compound, symmetry, case, method, remark, result
rhenium, No. 194, Na dissolved, r2SCAN, this method missed its lab check on differences between solutes, "equilibrium vacancy-mechanism diffusion activation energy Q, measured from its lowest-energy site 4.39 eV"
β-gallium oxide, No. 12, "pair made of an interstitial hydrogen atom and a lithium-for-gallium substitution, charge +1, spin 1, on the Ga site with 4 O at a mean 1.84 Å, about Cs symmetry", HSE06, -, total gallium spin population -0.04 electrons; total hydrogen spin population 0.00 electrons; total lithium spin population -0.01 electrons; total oxygen spin population 2.05 electrons
perovskite BaZrO₃ supercell of 8 formula units with 1 Ba replaced by La and another 1 by Li, -, "Pm-symmetry configuration, lowest in energy of those found, stress σ = 0", DD-PBE0 on r2SCAN+rVV10 geometries, not checked against measurements, calculated electronic band gap 5.27 eV
polar o-HfO₂ with 12.5% of the cations replaced by Sc and 3.12% of the O sites left vacant as compensation, -, "(111) film with ε_xx = ε_yy = 0% in the film plane, one Hf₂₈Sc₄O₆₂ SQS supercell, homogeneous reversal, former spacer layers carrying the polarization afterwards and former polar layers acting as spacers", PBEsol, the same calculation in r2SCAN+rVV10 missed its lab check; real films switch at far lower fields, "E_c (intrinsic, max. path slope, forward) 11.3 MV/cm; intrinsic coercive field for backward switching, from the steepest slope of the energy path 11.8 MV/cm"
HCOOH adsorbed on a Ru(10-15) slab already carrying 1.2 chd per nm², -, "1.69 nm² cell, chd: 1,3-cyclohexadiene", RPBE//rev-vdW-DF2, the same calculation in rev-vdW-DF2 missed its lab check on clean surfaces; an adsorbed state may be short-lived; the clean surface's cell may differ in width, change in adsorption energy relative to the clean surface (positive = weaker binding) 0.22 eV
"rearranged form of bare monoclinic HfO2(001), then modified (O replaced by 2 F: 8.5 per nm²)", -, "recoil ejection of HfF from the surface, kick along the outward normal to the group HfF as a whole, which has 1 Hf-O and 5 Hf-F bonds to the surface and whose Hf lies 1.57 Å below the highest atom, 1.06 nm² cell at 0 K", r2SCAN, -, initial length of the Hf–O bond to the surface 2.23 angstrom; average Hf-F bond length to the surface before the kick 2.11 angstrom; Hf-F bond length within the group before the kick 1.87 angstrom; net charge of the group from Bader analysis before the impulse 2.15 e; Bader partial charge on the recoil hafnium atom before it is kicked 2.79 e; pre-recoil average Bader net charge of the fluorine atoms bonded to it -0.74 e
CuCl(110), -, "reaction Cu* + Cl* + Hdmae(g) → Cu vacancy + Cu(dmae)(g) + HCl(g) (dmae = 2-dimethylaminoethoxide) at a top Cu atom (originally bonded to 3 Cl), A = 1.60 nm² per surface cell", ωB97M-V//r2SCAN+rVV10, "r2SCAN+rVV10 missed its lab check on which materials etch; the whole slab distorted, so it may not be the real surface", overall reaction energy per atom removed 3.68 eV
tantalum arsenide, No. 109, "freestanding 0.59 nm (001) film, 4 atomic layers thick, inequivalent surfaces, Ta-terminated top covered by an ordered hydrogen overlayer at 8.4 atoms nm⁻², T = 300 K, current ∥ the less conductive in-plane ⟨100⟩ axis", PBEsol + non-self-consistent spin-orbit coupling on rescaled r2SCAN geometries, "not checked against measurements; functionals differ widely on its moments; run without spin, though it may be magnetic", ballistic conductance per unit width 3.38 G₀/nm; ballistic conductance normalised to cross-sectional area 0.450 ×10¹⁵ S/m²; ballistic conductance per unit area relative to bulk 13.6; conductivity normalised by its bulk value at the same constant τ 8.51